Nb_3 cluster on 1L-MoTe2, lowest heaped or upright form
functional: r2SCAN+rVV10
remark: the heaped form may be barely stable, or a saddle
shortest Nb-Nb internuclear distance in the cluster: 2.29 Å
closest contact with a surface Te atom: 2.74 Å
sum of the Bader charges of the cluster atoms: 0.93 e
net Hirshfeld spin moment of the cluster: 0.0 μB
E_adh (vs. isolated cluster at its as-adsorbed geometry, positive if bound): 3.03 eV

6-atom Nb cluster on Ru(0001) covered by a full monolayer of H in fcc hollow sites, lowest heaped or upright form
functional: r2SCAN+rVV10
shortest Nb-Nb internuclear distance in the cluster: 2.54 Å
closest contact with a surface H atom: 1.82 Å
sum of the Bader charges of the cluster atoms: 2.97 e
net Hirshfeld spin moment of the cluster: 0.0 μB
E_adh (vs. isolated cluster at its as-adsorbed geometry, positive if bound): 14.56 eV

Nb_4 on θ-TaN(0001) terminated by 1 ML NH at the next N sites, lowest flat-lying form
functional: GGA-PBEsol
remark: an idealized termination
shortest Nb-Nb internuclear distance in the cluster: 2.36 Å
closest contact with a surface N atom: 2.09 Å
sum of the Bader charges of the cluster atoms: 1.96 e
net Hirshfeld spin moment of the cluster: 0.8 μB
E_adh (vs. isolated cluster at its as-adsorbed geometry, positive if bound): 4.63 eV